Calculated properties

* Sc2Zr2Si3GeAs4 (space group Fmm2, no. 42): r2SCAN density of states within about 0.4 eV of the Fermi level 0.494 states/eV per atom, highest zone-centre vibration of the computed cell 293.0 cm⁻¹
* Cu10SnGe (space group C2/m, no. 12): TASK density of states within about 0.4 eV of the Fermi level 0.259 states/eV per atom
* Nb3TeSe8 (space group C2/m, no. 12): LDA density of states within about 0.4 eV of the Fermi level 0.555 states/eV per atom
* CrCu3Te4 (space group P-43m, no. 215): HISS density of states within about 0.4 eV of the Fermi level 0.363 states/eV per atom, spin polarisation near the Fermi level 30.09 %, largest spin moment on one atom 3.445 μB
* Sn3Ge2Se10 (space group P-3m1, no. 164): LDA density of states within about 0.4 eV of the Fermi level 0.364 states/eV per atom
* HfTi4S4Se6 (space group P3m1, no. 156), uniaxially strained by -3.6% along [1-100]: HSE06+D3(BJ) density of states within about 0.4 eV of the Fermi level 0.167 states/eV per atom, energy relative to the unstrained cell 11.62 meV/atom, uniaxial stress, positive in tension -5.071 GPa
* TiNbCo10 (space group C2/m, no. 12): PBEsol density of states within about 0.4 eV of the Fermi level 1.115 states/eV per atom, spin polarisation near the Fermi level -34.71 %, shear modulus (Hill average) 107.1 GPa, Young's modulus (Hill average) 278.1 GPa, highest zone-centre vibration of the computed cell 288.5 cm⁻¹, largest spin moment on one atom 1.324 μB
* Sc4HfTiIr6 (space group C2/m), -1% biaxial strain in the (100) plane: PBEsol density of states within about 0.4 eV of the Fermi level 0.512 states/eV per atom, energy relative to the unstrained cell 3.512 meV/atom, mean in-plane stress, positive in tension -3.313 GPa
* Hf2SnPtTe8 (space group P3m1, no. 156): r²SCAN+rVV10 density of states within about 0.4 eV of the Fermi level 0.271 states/eV per atom
* La4Sn3PbO4 (space group I4mm): r2SCAN (remark: doubtful) density of states within about 0.4 eV of the Fermi level 0.292 states/eV per atom
* Zr3CuAu2Ga3Sn3 (space group P-1, no. 2): MS-PBEl density of states within about 0.4 eV of the Fermi level 0.400 states/eV per atom
* La10CuAu (space group I4/mmm, no. 139): r2SCAN density of states within about 0.4 eV of the Fermi level 1.367 states/eV per atom
* PtAgC4N4 (space group Cmcm): rVV10 density of states within about 0.4 eV of the Fermi level 0.316 states/eV per atom
* La3Y3Bi3Te2Se (space group Cm), at 3 GPa: HISS density of states within about 0.4 eV of the Fermi level 0.361 states/eV per atom
* In4Al2NSb5 (space group Pm, no. 6): HSE06 density of states within about 0.4 eV of the Fermi level 0.102 states/eV per atom
* Mg3Cu6Al2Ga (space group C2/m, no. 12): PBEsol density of states within about 0.4 eV of the Fermi level 0.253 states/eV per atom, shear modulus (Hill average) 44.82 GPa, Young's modulus (Hill average) 117.0 GPa, highest zone-centre vibration of the computed cell 327.9 cm⁻¹, energy of mixing from MgCu2Ga and MgCu2Al in the P4/mmm structure 4.823 meV/atom, Poisson's ratio (Hill average) 0.305